{"formula": "W₃S₄Se₂", "sg": "Cm, no. 8", "xc": "MACE-MPA-0+D3(BJ) (machine-learned potential)", "arithmetic mean of the Voigt and Reuss shear moduli [GPa]": 41.57, "polycrystalline Young's modulus (Hill) [GPa]": 101.5, "isotropic Poisson ratio (VRH)": 0.221}
{"formula": "Ta₂F", "sg": "Fmmm, no. 69", "case": "neutral F interstitial (Fᵢ), Ta-rich environment, 36 atoms per supercell", "xc": "r2SCAN", "defect formation enthalpy ΔH_f [eV]": -0.96}
{"formula": "KAlF₄ (potassium aluminum tetrafluoride)", "sg": "I4̄m2, no. 119", "case": "(100) surface, 11.0 Å thick film", "xc": "SevenNet-0 (machine-learned potential)", "specific surface energy [J/m^2]": 0.20}
{"formula": "AuCuSn2", "sg": "Pnnm", "case": "(010) surface, 7.3 Å film", "xc": "rev-vdW-DF2", "remark": "doubtful: it includes the strain energy of another functional's geometry", "specific surface energy [J/m^2]": 0.82}